When ErIrPtSi2 (space group P4/nmm, no. 129) is calculated with PBE, the E_f is -1.09 eV/atom.
When hexagonal-diamond Ge (space group P6_3/mmc, no. 194) is calculated with r2SCAN, the E_f is 0.02 eV/atom.
When K2CuScBr6 (space group P2_1/c, no. 14) (no spin) is calculated with r2SCAN+rVV10, the E_f is -1.63 eV/atom.
We ran r2SCAN+rVV10 on GeOF2 (space group Cmc2_1, no. 36) and found that its E_f is -2.28 eV/atom.
We ran r2SCAN on CaHfNi2Sb2 (space group R3m, no. 160) and found that its E_f is -0.77 eV/atom.
When Re2FeB2 (space group Immm, no. 71) (no spin) is calculated with r2SCAN, the E_f is -0.17 eV/atom.
When Ta2ReRh (space group Fm-3m, no. 225) is calculated with r2SCAN, the E_f is -0.38 eV/atom.
We ran r2SCAN on Ir2B (space group P6_3/mmc, no. 194) and found that its E_f is -0.15 eV/atom.
When K2NiF4-type SrLaCoO4 (space group I4mm, no. 107) is calculated with r2SCAN, the E_f is -2.67 eV/atom.
We ran r2SCAN on Y3Rh9Sn3Si2 (space group P-62m, no. 189) and found that its E_f is -0.93 eV/atom.
When IrTcF8 (space group C2/c, no. 15) is calculated with r2SCAN, the E_f is -1.93 eV/atom.
When KNO2 (space group Cm, no. 8) is calculated with r2SCAN, the E_f is -0.98 eV/atom. In the lab, it shows a formation enthalpy of -370.2 kJ/mol (monoclinic, 298 K).
When H4P2O3 (space group C2, no. 5) is calculated with r2SCAN+D4, the E_f is -0.97 eV/atom.
When Ga2VO4(PO4) (space group C2, no. 5) is calculated with r2SCAN+U, the E_f is -2.31 eV/atom.
When CsNO3 (space group P6_3/mmc, no. 194) is calculated with r2SCAN, the E_f is -1.04 eV/atom. Experimentally, CsNO3 (P31) has a formation enthalpy of -118.11 kcal/mol (298 K).
We ran PBE on Li2Ca5Ag (space group I4/mcm, no. 140) and found that its E_f is -0.06 eV/atom.
We ran r2SCANh on LaCu3Se3 (space group R-3, no. 148) and found that its E_f is -0.99 eV/atom.
We ran r2SCAN on V2CH (space group P3m1, no. 156) and found that its E_f is -0.53 eV/atom.
We ran HSE06 on Ag7F5 (space group P-1, no. 2) and found that its E_f is -0.88 eV/atom.
When SrNp3As3 (space group R3c) is calculated with PBE, the E_f is -0.63 eV/atom.
We ran r2SCAN on NiZnGe (space group P4/mbm, no. 127) and found that its E_f is -0.18 eV/atom.
We ran r2SCAN+rVV10 on SrBi4Te4 (space group P-3m1, no. 164) and found that its E_f is -0.57 eV/atom.
When Cs4SrSn3Se9 (space group R3, no. 146) is calculated with r2SCAN+rVV10, the E_f is -1.16 eV/atom.
When Sr2TiReO6 (space group P4/mmm) is calculated with r2SCAN+U, the E_f is -2.94 eV/atom.